amorphous SiO2 with 4.1 OH/nm², (cyclopentadienyl)tris(dimethylamido)hafnium adsorbed on a full inhibitor layer of 2,2,6,6-tetramethyl-3,5-heptanedione (enol) (bound by Hthd + OH* → C11H19O2* + H2O; 1.4 per nm²), less one molecule per cell,, A = 1.45 nm², P = 10 Pa / transition-state theory on rev-vdW-DF2//r²SCAN+rVV10 (remark: not checked against measurements; one patch of a glass that a learned potential made; the slab has a lower form; with estimated vibrations) / log10 of the equilibrium fractional coverage by the intact molecule, ignoring reactions (250 °C) -7.2